First-principles data

Within r²SCAN ΔSCF on r²SCAN+rVV10 geometries, a surface Mg atom (bonded to 5 O, and to F of the adsorbate; level with the adsorbate-free surface's top heavy atom; one of 3 alike) beside intact adsorbed hexafluorobutadiene on clean MgO(100) (coverage 0.71 per nm²) (remark: its lab check passed, but had no case like this; at best metastable, as a reacted form is lower) is found to have an EB(Mg 2p3/2) − EB(substrate Mg 2p3/2) of 0.92 eV, an initial-state contribution to the Mg 2p3/2 core-level shift relative to the substrate peak of 0.67 eV and a core-hole screening contribution to the Mg 2p3/2 BE shift relative to the substrate signal of 0.25 eV.